Computed values

When MgBeCd4Se2Te4 (C2) is calculated with BEEF-vdW, the atomic volume is 31.6 Å³ per atom.
When NaLiCdO2 (P3m1) (+3% biaxial strain in the (11-20) plane) is calculated with GGA-PBEsol, the atomic volume is 12.8 Å³ per atom.